Computed values

Task: estimate the PBEsol result for ordered Hf0.5Zr0.5O2 (space group Pmmn).
Answer: formation energy -3.59 eV/atom

Task: estimate the SevenNet-0 (machine-learned potential) result for B5AlSb6 (space group Cm).
Answer: formation energy 0.32 eV/atom

Task: estimate the SevenNet-l3i5+D3(BJ) (machine-learned potential) result for Sr2SnTiO6 (space group Pmm2).
Answer: formation energy -2.77 eV/atom

Q: What does PBEsol give for Ni6FeMn (space group P4/mmm) (remark: doubtful: it includes the strain energy of another functional's geometry)?
A: The formation energy is -0.08 eV/atom.

Q: What does PBEsol give for AlAg2Zn2As (space group P4mm)?
A: The formation energy is 0.08 eV/atom.

Task: estimate the PBEsol result for NbBiCa2O6 (space group P4/mmm) (remark: doubtful: it includes the strain energy of another functional's geometry).
Answer: formation energy -2.20 eV/atom

Q: What does PBE+D3 give for Ag2H (space group P-3m1)?
A: The formation energy is 0.19 eV/atom.

Task: estimate the PET-OMat-S (machine-learned potential) result for RuCo6 (space group Cmcm).
Answer: formation energy 0.32 eV/atom

Task: estimate the PBEsol result for NiPtZr2 (space group P4/mmm).
Answer: formation energy -0.65 eV/atom

Task: estimate the PBEsol result for lanthanum scandium oxide (LaScO3) (space group P3m1).
Answer: formation energy -3.44 eV/atom

Q: What does PW91 give for GeSc2Se2Te2 (space group R3m)?
A: The formation energy is -0.48 eV/atom.

Q: What does PET-OMat-S (machine-learned potential) give for Co4OsN4 (space group P-43m)?
A: The formation energy is 0.32 eV/atom.